First-principles data

HSE06@PBE predicts that a sheet of SnBi₂Te₄ has an electron affinity of 4.08 eV.

PBEsol gives RuCo6Ni in Pm (-2.25% uniaxial strain along [001], other dimensions held) a mean distance to the nearest neighbour of 2.410 Å, a shortest distance from Co to its first shell of neighbours of 2.386 Å and a longest distance from Co to its first shell of neighbours of 2.527 Å.

PBE gives NiMoAl₁₀ in P312, no. 149 (biaxially strained by -1% in the (0001) plane) a density of states within about 0.4 eV of the Fermi level of 0.495 states/eV per atom, an energy relative to the unstrained cell of 1.445 meV/atom and a mean in-plane stress, positive in tension of -1.612 GPa.

PBEsol predicts that Ba₂TiSnO₆ in P4/mmm, no. 123 (biaxially strained by -0.75% in the (110) plane) has an energy relative to the unstrained cell of 1.809 meV/atom and a mean in-plane stress, positive in tension of -2.673 GPa.